DFT results

GGA-PBEsol run on Pd₂Ni₂PtSi₃ [Pm, #6] finished: density of states within about 0.2 eV of the Fermi level = 0.463 states/eV per atom